Computed values

compound & space group & system & theory & remark & result \\
\hline
monoclinic HgIn2PbI3Cl & Cm, monoclinic & - & DFT (LDA) & doubtful: it includes the strain energy of another functional's geometry & mixing energy relative to HgIn2PbCl4 and HgIn2PbI4 in the C2/m structure -16.46 meV per atom \\
In2MnZr2S6 & C2/m & (010) surface, 10.9 Å film & HISS & not the ground state & net magnetization 0.45 μ_B/atom \\
hexagonal W2MoCrN4 & P-6m2, hexagonal & neutral C at an interstitial site, supercell size: 32 atoms, reference: pure elements & AM05 & doubtful: it includes the strain energy of another functional's geometry & E_f 3.96 eV \\
(110) tetragonal AgInSn2 surface & P4/mmm, tetragonal & thickness t = 11.7 Å & hybrid DFT (HSE06) & - & density of states N(E) averaged over approximately EF ± 0.2 eV 0.384 states/eV per atom \\
HgIrCl6 & C2 & sheet, 1 layer & vdW-DF-cx & - & net magnetization 0.12 μ_B/atom \\
orthorhombic ordered MgS0.6Se0.4 & Immm, orthorhombic & - & DFT (r2SCAN) & - & calculated band-gap energy 2.64 eV \\
trigonal HfTa3Nb2N6 & P3m1, trigonal & neutral native N interstitial, supercell size: 48 atoms, reference: pure elements & BEEF-vdW & doubtful: it includes the strain energy of another functional's geometry & E_f 4.54 eV \\
(100) monoclinic FePt2Ni8 surface & C2/m, monoclinic & thickness t = 12.3 Å & DFT-PBEsol & - & density of states N(E) averaged over approximately EF ± 0.2 eV 1.161 states/eV per atom; degree of spin polarisation around EF -63.24 %; maximum spin magnetic moment on a single atom 2.825 μB \\
Mo2S2SeTe & - & P atom occupying a Se lattice site in a sheet, 1 of 6 replaced & HISS & - & calculated largest energy gap near the Fermi level 1.058 eV; calculated HOMO-LUMO energy gap ΔEHL 0.828 eV; total spin magnetic moment of the cell 1 μB; maximum spin magnetic moment on a single atom 0.295 μB \\
CdI2-type SiS2 & P-3m1 & sheet, 2 layers & rMS-RPBEl & - & hole effective mass mh* harmonically averaged over directions 0.342 m_e \\
Au4Si & C2221 & (001) surface, 3.9 Å film & DFT (r2SCAN) & - & workfunction 4.82 eV \\
cubic Ti7Al & Fm-3m, cubic & Si atom occupying an Al lattice site, 1 of 4 replaced & DFT-PBEsol & - & density of states N(E) averaged over approximately EF ± 0.4 eV 1.434 states/eV per atom \\
(11-20) trigonal RbMgIrCl6 surface & P312, trigonal & thickness t = 9.4 Å & DFT (LDA) & - & ionization energy 6.21 eV \\
CoPdNi14 & Amm2 & neutral Ni vacancy (site 3 of 7), 48-atom cell & DFT-PBEsol & doubtful & total spin magnetic moment of the cell 32.43 μB \\
Ba3IrO6 & - & (010) film, about 12 Å thick (on the ordered crystal's own axes) & DFT (r2SCAN) & not the ground state & net magnetization 0.30 μ_B/atom \\
Mg3Zr2 & R-3m & - & DFT (r2SCAN) & - & a 3.225 angstrom; c lattice constant 38.85 angstrom \\